DFT results

We ran PBEsol on polar orthorhombic (Pca21) ZrO₂ with Lu on 6.25% of the cation sites and compensating vacancies on 1.56% of the O sites (zero stress, single Zr₃₀Lu₂O₆₃ SQS, single domain, axis 1 ∥ long axis, axis 3 ∥ P (fluorite reference)) (remark: not checked against measurements) and found that its d33 is -2.2 pm/V, its d31 is -1.4 pm/V, its d32 is -3.1 pm/V, its d15 is -2.5 pm/V, its d24 is 9.9 pm/V and its d33,f with in-plane substrate clamping, along c is -3.69 pm/V.
We ran LDA on Sc/F co-substituted polar orthorhombic ZrO₂, Sc at 3.12% of the cation sublattice and F at 1.56% of the anion sublattice (zero stress, single Zr₃₁ScO₆₃F SQS, single domain, axis 1 ∥ long axis, axis 3 ∥ P (fluorite reference)) (remark: not checked against measurements) and found that its d33 is -3.3 pm/V, its d31 is -0.7 pm/V, its d32 is -2.9 pm/V, its d15 is -2.1 pm/V, its d24 is 8.6 pm/V and its d33,f with in-plane substrate clamping, along c is -4.54 pm/V.
When w-AlN:In with In at 16.7% of cation sites, located in every other (0001) cation plane (fully relaxed Al₄₀In₈N₄₈ supercell, single-domain) is calculated with PBEsol (remark: the same calculation in r2SCAN+rVV10 missed its lab check), the d33 is 5.5 pm/V, the d31 is -2.5 pm/V, the d15 is -4.1 pm/V and the d33,f with in-plane substrate clamping, along c is 3.96 pm/V.
When wurtzite Al₀.₆₇Sc₀.₃₃N co-doped with Mg (2.08% of cation sites) and Hf (2.08% of cation sites) (zero external stress, random alloy modelled by one Al₃₀Sc₁₆HfMgN₄₈ SQS, no domain walls) is calculated with PBEsol (remark: the same calculation in r2SCAN+rVV10 missed its lab check), the d33 is 34.8 pm/V, the d31 is -12.3 pm/V, the d15 is -2.4 pm/V and the d33,f with in-plane substrate clamping, along c is 16.12 pm/V.
We ran r2SCAN on Sc/H co-substituted polar orthorhombic HfO₂, Sc at 3.12% of the cation sublattice and H at 1.56% of the anion sublattice (zero stress, single Hf₃₁ScO₆₃H SQS, single domain, axis 1 ∥ long axis, axis 3 ∥ P (fluorite reference)) (remark: not checked against measurements) and found that its d33 is -1.4 pm/V, its d31 is -3.5 pm/V, its d32 is -1.8 pm/V, its d15 is -3.1 pm/V, its d24 is 6.2 pm/V and its d33,f with in-plane substrate clamping, along c is -2.94 pm/V.
We ran HSE06 on Zn-doped wurtzite AlN with 12.5% cation substitution and compensating N vacancies on 4.17% of N sites (zero external stress, random alloy modelled by one Al₄₂Zn₆N₄₆ SQS, no domain walls) (remark: the same calculation in r2SCAN+rVV10 missed its lab check) and found that its d33 is 5.8 pm/V, its d31 is -2.4 pm/V, its d15 is -3.1 pm/V and its d33,f with in-plane substrate clamping, along c is 4.33 pm/V.
When Y,W-codoped polar orthorhombic Hf₀.₅Zr₀.₅O₂ (Pca2₁) with 12.5% Y and 6.25% W on the cation sites (zero stress, single Hf₁₃Zr₁₃Y₄W₂O₆₄ SQS, single domain, axis 1 ∥ long axis, axis 3 ∥ P (fluorite reference)) is calculated with r2SCAN+rVV10 (remark: not checked against measurements), the d33 is -3.1 pm/V, the d31 is -4.5 pm/V, the d32 is -2.3 pm/V, the d15 is -3.9 pm/V, the d24 is 7.6 pm/V and the d33,f with in-plane substrate clamping, along c is -5.07 pm/V.
We ran r2SCAN on w-AlN:Ga with Ga at 66.7% of cation sites (zero external stress, random alloy modelled by one Ga₃₂Al₁₆N₄₈ SQS, no domain walls) (remark: the same calculation in r2SCAN+rVV10 missed its lab check) and found that its d33 is 3.0 pm/V, its d31 is -1.5 pm/V, its d15 is -2.9 pm/V and its d33,f with in-plane substrate clamping, along c is 2.26 pm/V.
We ran HSE06 on wurtzite Al0.83Sc0.17N with Lu on 8.33% of the cation sites (stress-free, one quasi-random Al36Sc8Lu4N48 cell, single domain) (remark: the same calculation in r2SCAN+rVV10 missed its lab check) and found that its d33 is 14.6 pm/V, its d31 is -5.5 pm/V, its d15 is -2.7 pm/V and its d33,f with in-plane substrate clamping, along c is 8.85 pm/V.
We ran r2SCAN on wurtzite ZnO with Li on 25% of the cation sites and Sc on 25% of the cation sites (stress-free, one quasi-random Zn24Li12Sc12O48 cell, single domain) (remark: the same calculation in r2SCAN+rVV10 missed its lab check; uncertain, as one strain is very soft) and found that its d33 is 114.0 pm/V, its d31 is -46.1 pm/V and its d15 is -5.1 pm/V.
When Ce-alloyed polar Pca2₁ Hf₀.₅Zr₀.₅O₂ with Ce on 9.38% of cation sites (zero stress, single Zr₁₅Hf₁₄Ce₃O₆₄ SQS, single domain, axis 1 ∥ long axis, axis 3 ∥ P (fluorite reference)) is calculated with r2SCAN+rVV10 (remark: not checked against measurements), the d33 is -2.9 pm/V, the d31 is -2.2 pm/V, the d32 is -2.2 pm/V, the d15 is -2.2 pm/V, the d24 is 8.0 pm/V and the d33,f with in-plane substrate clamping, along c is -4.42 pm/V.
When polar orthorhombic (Pca21) ZrO₂ with Al on 6.25% of the cation sites and compensating vacancies on 1.56% of the O sites (zero stress, single Zr₃₀Al₂O₆₃ SQS, single domain, axis 1 ∥ long axis, axis 3 ∥ P (fluorite reference)) is calculated with LDA (remark: not checked against measurements; functionals disagree widely), the d33 is -5.6 pm/V and the d33,f with in-plane substrate clamping, along c is -8.21 pm/V.
When wurtzite AlN co-doped with Zn (12.5% of cation sites) and Ge (12.5% of cation sites) (zero external stress, random alloy modelled by one Al₃₆Zn₆Ge₆N₄₈ SQS, no domain walls) is calculated with HSE06 (remark: the same calculation in r2SCAN+rVV10 missed its lab check), the d33 is 4.4 pm/V, the d31 is -1.9 pm/V, the d15 is -3.0 pm/V and the d33,f with in-plane substrate clamping, along c is 3.30 pm/V.
We ran HSE06 on wurtzite Al₀.₆₇Sc₀.₃₃N co-doped with Ca (2.08% of cation sites) and Ti (2.08% of cation sites) (zero external stress, random alloy modelled by one Al₃₀Sc₁₆TiCaN₄₈ SQS, no domain walls) (remark: the same calculation in r2SCAN+rVV10 missed its lab check) and found that its d33 is 25.7 pm/V, its d31 is -9.0 pm/V, its d15 is -2.3 pm/V and its d33,f with in-plane substrate clamping, along c is 13.38 pm/V.
We ran LDA on polar orthorhombic (Pca21) HfO2 with Ce on 3.12% of the cation sites (stress-free, one quasi-random Hf31CeO64 cell, single domain, axis 1 the long one and 3 along the polarization as counted from fluorite) (remark: not checked against measurements) and found that its d33 is -2.8 pm/V, its d31 is -1.3 pm/V, its d32 is -1.8 pm/V, its d15 is -1.4 pm/V, its d24 is 7.5 pm/V and its d33,f with in-plane substrate clamping, along c is -3.85 pm/V.
We ran r2SCAN+rVV10 on w-GaN:Sc with Sc at 50% of cation sites, located in every other (0001) cation plane (fully relaxed Ga₂₄Sc₂₄N₄₈ supercell, single-domain) (remark: this method missed its lab check) and found that its d33 is 14.7 pm/V, its d31 is -5.7 pm/V, its d15 is -5.2 pm/V and its d33,f with in-plane substrate clamping, along c is 7.93 pm/V.
We ran PBEsol on La-doped polar orthorhombic (Pca2_1) Hf₀.₅Zr₀.₅O₂ with La on 6.25% of cation sites, compensating vacancies on 1.56% and uncompensated vacancies on 3.12% of the O sites (zero stress, single Hf₁₅Zr₁₅La₂O₆₁ SQS, single domain, axis 1 ∥ long axis, axis 3 ∥ P (fluorite reference)) (remark: not checked against measurements; the gap is narrow, which makes responses unsure) and found that its d33 is -3.5 pm/V, its d31 is -1.7 pm/V, its d32 is -2.7 pm/V, its d15 is -3.5 pm/V, its d24 is 7.2 pm/V and its d33,f with in-plane substrate clamping, along c is -5.01 pm/V.
We ran HSE06 on polar orthorhombic (Pca21) ZrO₂ with Nd on 12.5% of the cation sites and compensating vacancies on 3.12% of the O sites (zero stress, single Zr₂₈Nd₄O₆₂ SQS, single domain, axis 1 ∥ long axis, axis 3 ∥ P (fluorite reference)) (remark: not checked against measurements; the polar phase is strongly distorted) and found that its d33 is 0.6 pm/V, its d31 is -0.8 pm/V, its d32 is -1.5 pm/V, its d15 is 2.8 pm/V, its d24 is 11.1 pm/V and its d33,f with in-plane substrate clamping, along c is -0.10 pm/V.
When Ti-doped wurtzite GaN with Ti on 12.5% of cation sites and charge-compensating vacancies on 4.17% of cation sites (zero external stress, random alloy modelled by one Ga₄₀Ti₆N₄₈ SQS, no domain walls) is calculated with LDA (remark: the same calculation in r2SCAN+rVV10 missed its lab check), the d33 is 4.4 pm/V, the d31 is -1.8 pm/V, the d15 is -3.2 pm/V and the d33,f with in-plane substrate clamping, along c is 3.18 pm/V.
When Ge-alloyed polar Pca2₁ Hf₀.₅Zr₀.₅O₂ with Ge on 6.25% of cation sites (zero stress, single Hf₁₅Zr₁₅Ge₂O₆₄ SQS, single domain, axis 1 ∥ long axis, axis 3 ∥ P (fluorite reference)) is calculated with r2SCAN (remark: not checked against measurements; uncertain, as one strain is very soft), the d33 is -2.2 pm/V, the d31 is -9.2 pm/V, the d32 is -1.5 pm/V, the d15 is -10.0 pm/V and the d24 is 10.4 pm/V.
We ran PBEsol on wurtzite GaN co-doped with Sr (25% of cation sites) and Hf (25% of cation sites) (zero external stress, random alloy modelled by one Ga₂₄Sr₁₂Hf₁₂N₄₈ SQS, no domain walls) (remark: the same calculation in r2SCAN+rVV10 missed its lab check; uncertain, as one strain is very soft) and found that its d33 is 19.9 pm/V, its d31 is -7.7 pm/V and its d15 is -5.4 pm/V.
When polar orthorhombic (Pca21) ZrO2 with Y on 9.38% of the cation sites and V on 9.38% of the cation sites (stress-free, one quasi-random Zr26Y3V3O64 cell, single domain, axis 1 the long one and 3 along the polarization as counted from fluorite) is calculated with HSE06 (remark: not checked against measurements; the polar phase is strongly distorted; uncertain, as one strain is very soft; functionals disagree widely), the d33 is -5.2 pm/V.
When wurtzite AlN co-doped with Ca (25% of cation sites) and Ta (12.5% of cation sites) (zero external stress, random alloy modelled by one Al₃₀Ca₁₂Ta₆N₄₈ SQS, no domain walls) is calculated with r2SCAN (remark: the same calculation in r2SCAN+rVV10 missed its lab check), the d33 is 27.3 pm/V, the d31 is -8.7 pm/V, the d15 is -4.4 pm/V and the d33,f with in-plane substrate clamping, along c is 14.76 pm/V.
When polar orthorhombic (Pca21) HfO₂ with Bi on 6.25% of the cation sites and compensating vacancies on 1.56% of the O sites (zero stress, single Hf₃₀Bi₂O₆₃ SQS, single domain, axis 1 ∥ long axis, axis 3 ∥ P (fluorite reference)) is calculated with r2SCAN+rVV10 (remark: not checked against measurements), the d33 is -1.8 pm/V, the d31 is -3.3 pm/V, the d32 is -2.1 pm/V, the d15 is -3.4 pm/V, the d24 is 6.3 pm/V and the d33,f with in-plane substrate clamping, along c is -3.53 pm/V.
We ran r2SCAN+rVV10 on ZrO₂ (polar orthorhombic, Pca2_1) co-doped with Gd on 6.25% and Ce on 3.12% of cation sites, with charge-compensating vacancies on 1.56% of the O sublattice (zero stress, single Zr₂₉Gd₂CeO₆₃ SQS, single domain, axis 1 ∥ long axis, axis 3 ∥ P (fluorite reference)) (remark: not checked against measurements) and found that its d33 is -2.6 pm/V, its d31 is -0.9 pm/V, its d32 is -3.7 pm/V, its d15 is -1.6 pm/V, its d24 is 9.5 pm/V and its d33,f with in-plane substrate clamping, along c is -4.17 pm/V.
When wurtzite AlN co-doped with Sr (8.33% of cation sites) and Sn (8.33% of cation sites) (zero external stress, random alloy modelled by one Al₄₀Sr₄Sn₄N₄₈ SQS, no domain walls) is calculated with HSE06 (remark: the same calculation in r2SCAN+rVV10 missed its lab check), the d33 is 6.0 pm/V, the d31 is -2.6 pm/V, the d15 is -4.2 pm/V and the d33,f with in-plane substrate clamping, along c is 4.19 pm/V.
When wurtzite AlN in which Hf replaces 2.08% of the cations and C replaces 2.08% of the anions (zero external stress, random alloy modelled by one Al₄₇HfCN₄₇ SQS, no domain walls) is calculated with r2SCAN (remark: the same calculation in r2SCAN+rVV10 missed its lab check), the d33 is 5.9 pm/V, the d31 is -2.3 pm/V, the d15 is -2.3 pm/V and the d33,f with in-plane substrate clamping, along c is 4.61 pm/V.
When polar orthorhombic (Pca21) Hf0.5Zr0.5O2 with Al on 6.25% of the cation sites, Gd on 6.25% of the cation sites and compensating vacancies on 3.12% of the O sites (stress-free, one quasi-random Hf14Zr14Al2Gd2O62 cell, single domain, axis 1 the long one and 3 along the polarization as counted from fluorite) is calculated with r2SCAN (remark: not checked against measurements; uncertain, as one strain is very soft; functionals disagree widely), the d33 is -5.3 pm/V.
When wurtzite ZnO with Mg on 50% of the cation sites, with the dopants filling adjacent basal planes in turn (stress-free, Zn24Mg24O48 cell, single domain) is calculated with HSE06 (remark: the same calculation in r2SCAN+rVV10 missed its lab check), the d33 is 14.5 pm/V, the d31 is -6.2 pm/V, the d15 is -8.3 pm/V and the d33,f with in-plane substrate clamping, along c is 7.90 pm/V.
We ran LDA on w-Al₀.₈₃Sc₀.₁₇N:Y with Y at 8.33% of cation sites (zero external stress, random alloy modelled by one Al₃₆Sc₈Y₄N₄₈ SQS, no domain walls) (remark: the same calculation in r2SCAN+rVV10 missed its lab check) and found that its d33 is 18.0 pm/V, its d31 is -6.9 pm/V, its d15 is -3.6 pm/V and its d33,f with in-plane substrate clamping, along c is 10.23 pm/V.
When layer-ordered wurtzite AlN with Sc on 50% of cation sites, filling one basal plane after the next adjacent one (fully relaxed Al₂₄Sc₂₄N₄₈ supercell, single-domain) is calculated with LDA, the d33 is 23.1 pm/V, the d31 is -9.5 pm/V, the d15 is -4.7 pm/V and the d33,f with in-plane substrate clamping, along c is 9.98 pm/V.
When wurtzite GaN co-doped with Zn (25% of cation sites) and Nb (12.5% of cation sites) (zero external stress, random alloy modelled by one Ga₃₀Zn₁₂Nb₆N₄₈ SQS, no domain walls) is calculated with HSE06 (remark: the same calculation in r2SCAN+rVV10 missed its lab check), the d33 is 4.5 pm/V, the d31 is -1.9 pm/V, the d15 is -2.3 pm/V and the d33,f with in-plane substrate clamping, along c is 3.25 pm/V.